Computed values

- Pb2CdTe3 (space group P-3m1): PET-OMat-S (machine-learned potential) volume per atom 33.2 Å3/atom
- Mo7Ta(10-10) (space group R-3m, rhombohedral), 3.9 Å slab: HSE06 workfunction 4.08 eV